Calculated properties

At the r2SCAN+rVV10 level, Cr₃Te₈Ti (space group R-3m) shows a formation energy per atom of -0.5 eV per atom.
According to r2SCAN+U, monoclinic O₃V₂ has a formation energy per atom of -2.5 eV per atom. In experiments on O3V2 (R-3c), the formation enthalpy is -290 kcal/mol (298 K).
At the DFT-r2SCAN level, a randomly substituted solid solution of Cr₂.₅V₂.₅Si₃ (space group I4/mcm) shows a formation energy per atom of -0.4 eV per atom.
At the DFT-r2SCAN level, a random alloy of Al3RhC3 (space group R-3m) (remark: The cell didn't keep the structure that is given, since its atoms moved up to 1.4 Å from their sites, so its values are those of a distorted form; Its Rh was calculated without spin, though such an ion may have a moment. In our three tests the state with spin was the lower, so these values may be a wrong state's) shows a formation energy per atom of 0.1 eV per atom.
At the DFT-r2SCAN level, a randomly substituted solid solution of FeSi₁₋ₓTiₓ (x = 0.267) (space group Pm-3m) shows a formation energy per atom of -0.4 eV per atom.
According to r2SCAN+rVV10, Ag₂CdSSiTe₃ (space group Cm) has a formation energy per atom of -0.3 eV per atom.
At the DFT-r2SCAN level, Rh₃Th₇ (space group P6₃mc) shows a formation energy per atom of -0.6 eV per atom. In experiments on Rh3Th7 (P63mc), the formation enthalpy is -757.3 kJ/mol, or -0.7849 eV/atom (hexagonal, 298 K).
According to DFT-r2SCAN, a randomly substituted solid solution of AlAs₁₋ₓNₓ (x = 0.031) (space group F-43m) has a formation energy per atom of -0.6 eV per atom.
According to DFT-r2SCAN, a randomly substituted solid solution of Si₂.₆₁₁Te₀.₃₈₉N₄ (space group P6₃/m) (remark: The cell didn't keep the structure that is given, since its atoms moved up to 1.3 Å from their sites, so its values are those of a distorted form) has a formation energy per atom of -0.8 eV per atom.
According to r2SCAN+rVV10, ordered Mg₀.₁₂₅Cd₀.₈₇₅Te (space group F-43m) has a formation energy per atom of -0.6 eV per atom.
At the DFT-r2SCAN level, MgO₉Sr₃Ta₂ (space group P-3m1) shows a formation energy per atom of -3.3 eV per atom.
According to r2SCAN+rVV10, a randomly substituted solid solution of PtₓMo₁₋ₓSe₂ (x = 0.95) (space group P-3m1) has a formation energy per atom of -0.4 eV per atom.
At the DFT-r2SCAN level, a random alloy of Ti1.5Cr0.5GeC (space group P63/mmc) shows a formation energy per atom of -0.7 eV per atom.
At the DFT-r2SCAN level, a randomly substituted solid solution of Cu₃Sb₀.₃₇₅As₀.₆₂₅S₄ (space group I-42m) shows a formation energy per atom of -0.3 eV per atom.
According to r2SCAN+U, AgCoF5 (space group C2/c) has a formation energy per atom of -1.8 eV per atom.
According to r2SCAN+U, a randomly substituted solid solution of NiₓCo₁₋ₓO (x = 0.75) (space group Fm-3m) has a formation energy per atom of -1.2 eV per atom.
According to DFT-r2SCAN, a random alloy of Ru0.25Fe0.75Al6 (space group Cmcm) has a formation energy per atom of -0.2 eV per atom.
According to DFT-r2SCAN, CeNiSi₂ (space group Cmcm) has a formation energy per atom of -0.8 eV per atom.
At the r2SCAN+rVV10 level, BaLa2Te4 (space group Pnma) shows a formation energy per atom of -1.9 eV per atom.
According to DFT-r2SCAN, GaNiU (space group P-62m) has a formation energy per atom of -0.4 eV per atom.
At the DFT-r2SCAN level, Au₄Ge₄La₃ (space group Immm) shows a formation energy per atom of -0.8 eV per atom.
According to r2SCAN+rVV10, AgBr₆O₂Os₂ (space group Cm) has a formation energy per atom of -0.5 eV per atom.
According to DFT-r2SCAN, CeP₆Si₂ (space group Cmc2₁) has a formation energy per atom of -0.5 eV per atom.
At the r2SCAN+U level, a randomly substituted solid solution of NiₓFe₁₋ₓWO₄ (x = 0.5) (space group P2/c) shows a formation energy per atom of -2.0 eV per atom.
At the DFT-r2SCAN level, a randomly substituted solid solution of CuAlₓIn₁₋ₓS₂ (x = 0.875) (space group I-42d) shows a formation energy per atom of -0.9 eV per atom.
At the DFT-r2SCAN level, YAM (Al₂O₉Y₄) shows a formation energy per atom of -3.7 eV per atom.
At the r2SCAN+U level, Mg₂O₉V₄ (space group C2/c) shows a formation energy per atom of -2.6 eV per atom.
According to DFT-r2SCAN, GaO₄V (space group Cmcm) has a formation energy per atom of -2.3 eV per atom.
According to DFT-r2SCAN, N₂O₆Sr (space group Pa-3) has a formation energy per atom of -1.2 eV per atom. Experiment gives it a formation enthalpy of -978.2 kJ/mol, or -1.126 eV/atom (298 K).
According to r2SCAN+rVV10, KPSn (space group P6₃mc) has a formation energy per atom of -0.5 eV per atom.
At the DFT-r2SCAN level, MnO₁₂V₅ (space group C2) shows a formation energy per atom of -2.5 eV per atom.
According to DFT-r2SCAN, a randomly substituted solid solution of IrAl₁.₅Mg₁.₅ (space group P6₃/mmc) has a formation energy per atom of -0.6 eV per atom.